{"compound": "AlAs3Ni4", "space_group": "No. 187", "system": "uniaxial strain ε = -1.5% along [0001]", "method": "DFT (PBE)", "density of states within about 0.2 eV of the Fermi level [states/eV per atom]": 0.535}
{"compound": "C2N3Ti5", "space_group": "No. 139", "system": "+1% (110) biaxial strain", "method": "DFT (PBEsol)", "strain normal to the (110) plane [%]": -0.410}
{"compound": "CdHf2O6Sr", "space_group": "No. 225", "method": "DFT (PBEsol)", "formation energy [eV/atom]": -2.90}
{"compound": "Se2Te3Zn5", "space_group": "No. 160", "method": "PET-MAD-S 1.6 (machine-learned potential)", "elastic constant C44 [GPa]": 23.85, "Poisson's ratio (Hill average)": 0.279, "longitudinal speed of sound in a polycrystal [km/s]": 3.971, "transverse speed of sound in a polycrystal [km/s]": 2.197, "elastic Debye temperature [K]": 245.5}
{"compound": "antiperovskite ClNa3O", "system": "+1% (111) biaxial strain", "method": "DFT-LDA", "electron effective mass [m_e]": 0.35}
{"compound": "GaVO4", "space_group": "Cmmm", "method": "DFT (PBE)", "density [g/cm³]": 5.006, "mean distance to the nearest neighbour [Å]": 1.893, "lattice constant a [Å]": 6.352, "lattice constant b [Å]": 6.701, "lattice constant c [Å]": 2.878, "mean distance from the Ga site to its 6 nearest neighbours [Å]": 1.998}
{"compound": "AgAuSn2", "space_group": "No. 44", "method": "PET-OMat-S (machine-learned potential)", "remark": "without LO-TO splitting", "highest zone-center phonon [cm-1]": 177}
{"compound": "S3SeZr2", "space_group": "No. 156", "method": "GW (G₀W₀@LDA)", "calculated band gap [eV]": 0.85}
{"compound": "Ge9Sn", "space_group": "No. 44", "method": "r2SCAN meta-GGA", "density of states within about 0.2 eV of the Fermi level [states/eV per atom]": 0.009}
{"compound": "carbon dioxide", "space_group": "No. 180", "method": "DFT (PBEsol)", "energy relative to the P41212 structure [meV/atom]": 235.0}
{"compound": "LuMn4B3O10", "space_group": "Cm", "method": "r2SCAN meta-GGA", "magnetic moment [μB/atom]": 0.00}
{"compound": "K2Ni2O4Rb", "space_group": "No. 63", "method": "r2SCAN meta-GGA", "magnetic moment [μB/atom]": 0.11}